Formula	Theory	Result
Ta in place of one Ru atom 4.4 Å below the Ru(10-11) surface	rev-vdW-DF2	height of the tantalum atom over the uppermost atoms of the pristine surface -4.35 Å; distance of Ta from the ideal lattice position 0.03 Å; Ta–Ru nearest-neighbour distance 2.67 Å; net charge on tantalum (Bader partitioning) 1.24 e; largest shift in a host atom's position 0.06 Å
Ta substituting for one Ni atom in the outermost layer of the ferromagnetic Ni(111) surface	rev-vdW-DF2	height of the tantalum atom over the uppermost atoms of the pristine surface 0.11 Å; distance of Ta from the ideal lattice position 0.11 Å; Ta–Ni nearest-neighbour distance 2.49 Å; net charge on tantalum (Bader partitioning) 1.10 e; change in slab magnetic moment -4.4 μ_B; largest shift in a host atom's position 0.05 Å
Ta_Co in FM Co(0001) (site depth 1.9 Å)	rev-vdW-DF2	height of the tantalum atom over the uppermost atoms of the pristine surface -1.89 Å; distance of Ta from the ideal lattice position 0.05 Å; Ta–Co nearest-neighbour distance 2.50 Å; net charge on tantalum (Bader partitioning) 1.09 e; change in slab magnetic moment -5.3 μ_B; largest shift in a host atom's position 0.15 Å